First-principles data

The (Mg_Si + Mg_Si) complex in 4H-silicon carbide (P63mc) (4H polytype, charge +1, spin 5/2, on the hexagonal site of Si and the quasi-cubic site of Si, about Cs symmetry, nucleus: C with 2 Si at 1.81 to 1.82 Å and 2 Mg at 2.06 to 2.08 Å, with the most spin) was studied in PBEsol on HSE06 geometries (remark: not a gapped ground state in this method), where its ¹³C Fermi contact term a equals 7.00 MHz, its b(¹³C) (where A∥ = a + 2b) equals 7.84 MHz and its net spin within the atom's Voronoi cell equals 0.604 electrons. Within DD-PBE0 on HSE06 geometries, a Mo_C center in cubic diamond (carbon) (charge -1, spin 1/2, about D2d symmetry, nucleus: C with 4 C at 1.50 to 1.56 Å, 2.59 Å from the atom with the most spin, mean of 8 alike) is found to have a ¹³C Fermi contact term a of 9.80 MHz, a b(¹³C) (where A∥ = a + 2b) of 1.28 MHz and a net spin within the atom's Voronoi cell of 0.008 electrons.